Computed values

With HSE06 on r2SCAN+rVV10 geometries, we obtain for the tetragonal (P42/nmc) phase of ZrO2 doped with Gd on 12.5% of cation sites, with 3.12% of the O sites vacant for charge compensation (lattice-matched to the polar phase's (001) plane under -2% biaxial strain, own minimum-energy orientation, cation disorder from a single Zr28Gd4O62 SQS) (remark: the same calculation in r2SCAN+rVV10 missed its lab check) an energy relative to the monoclinic film of -18.5 meV per formula unit. With DFT-PBEsol, we obtain for the tetragonal (P42/nmc) phase of ZrO2 doped with La on 12.5% of cation sites, with 3.12% of the O sites vacant for charge compensation (lattice-matched to the polar phase's (111) plane under +2% biaxial strain, own minimum-energy orientation, cation disorder from a single Zr28La4O62 SQS) (remark: the same calculation in r2SCAN+rVV10 missed its lab check; the tetragonal cell is distorted, and is tetragonal only on average) an energy relative to the monoclinic film of -52.3 meV per formula unit.